First-principles data

1. CsHf2V3O12 (R-3c): r2SCAN+U compression modulus 89 GPa
2. Ge9 N10 O3 (P63/m), temperature: 300: HSE BTE-predicted c-direction phonon thermal conductivity κ_ph at 300 K in HSE06 59.40 W m⁻¹ K⁻¹
3. C4 K3 S1 (R-3m): r2SCAN+rVV10, for the best-conducting or the mean polarisation lowest plasmon energy (best-conducting or mean polarization) 1.77 eV
4. La3SbTe2 (Immm): r2SCAN+rVV10 formation energy from the elements -1.77 eV per atom
5. La4IrO7 (C2/m), (100) surface: r²SCAN surface formation energy 1.03 J/m2
6. Al1 As4 Li1 Si3 (Pmc21): HSE calculated bandgap energy 1.06 eV
7. tricalcium aluminate (I4/mmm): r2SCAN+rVV10 shear modulus of elasticity 81 GPa, tensile modulus 207 GPa; vs experimental value: Ca3Al2O6 (Pa-3): Young's modulus = 145 GPa
8. Be2 N3 P1 (Cc): r²SCAN shear modulus of elasticity 196 GPa, tensile modulus 458 GPa